The (P_N + Mg_Ga) complex in GaN (charge 0, spin 1/2, about C3v symmetry, nucleus: Ga with 4 N at 1.94 to 1.95 Å, 4.6 Å from the atom with the most spin, mean of 6 alike) was studied in PBEsol on HSE06 geometries (remark: the isotropic part lacks core polarization), where its isotropic ⁶⁹Ga hyperfine coupling a equals -6.02 MHz and its axial ⁶⁹Ga hyperfine coupling b (A∥ = a + 2b) equals 0.93 MHz.
The (Li_i + Zn_Ga) complex in beta-Ga2O3 (charge +2, spin 1, on the Ga site with 4 O at a mean 1.84 Å, about Cs symmetry, nucleus: Ga with 6 O at 1.92 to 2.06 Å, 2.02 Å from the atom with the most spin, mean of 2 alike) was studied in r2SCAN on HSE06 geometries (remark: the isotropic part lacks core polarization; in a test radical the isotropic part was over 25% off the all-electron value), where its isotropic ⁶⁹Ga hyperfine coupling a equals -29.9 MHz and its axial ⁶⁹Ga hyperfine coupling b (A∥ = a + 2b) equals 0.24 MHz.